DFT results

MgZnSe₂ (space group P4̄m2, #115), Kᵢ defect, ordered alloy
functional: HSE
remark: the carriers may be the host's own; a lower state may be missing; this method missed its lab check on levels
zero-phonon line (ZPL) for hole capture at q = 0: 2.67 eV
structural relaxation energy after a defect of charge 0 captures a hole: 0.62 eV
luminescence band maximum for radiative capture of a hole by the defect with charge 0: 2.05 eV
emission FWHM at room temperature for hole capture in charge state 0: 0.43 eV

InAl3As4 (space group P-43m), Re on Al's site, an ordered alloy
functional: HSE
no-phonon line energy for electron trapping by the defect in charge state +1: 1.41 eV
E_rel (e⁻ capture at q = +1): 0.09 eV
vertical emission energy for radiative electron capture by the +1 state: 1.33 eV
PL band width W(300 K) for electron capture by the +1 state: 0.16 eV

Ge4Se3S (space group P-1), Ti on Ge's site, an ordered alloy, on the 2i site with 1 S + 2 Se neighbours at a mean 2.53 Å
functional: HSE
remark: this method missed its lab check on levels
no-phonon line energy for electron trapping by the defect in charge state +1: 0.85 eV